The 96 O atoms in low-density a-InGaZnO4 (ρ = 5.24 g/cm³) (pristine, quenched model 5) was studied in DFT-r2SCAN (remark: not checked against measurements; a learned potential made the glass), where its standard deviation of the initial-state O 1s core-level shift across atoms equals 0.38 eV, its minimum initial-state O 1s binding energy shift relative to the mean equals -1.01 eV and its maximum initial-state O 1s binding-energy shift relative to the mean over these atoms equals 1.01 eV.
a free-standing (001) film of 6 cation layers cut from monoclinic (P21/c) HfO2 (with 2 × (O replaced by 2 F) on each face per 26 Å² cell) was studied in one-shot HSE06 on r2SCAN+rVV10 orbitals and geometries (remark: this method missed its lab check; the k-mesh can miss a band edge), where its bulk-referenced ionization potential (average of the two surfaces) equals 10.23 eV.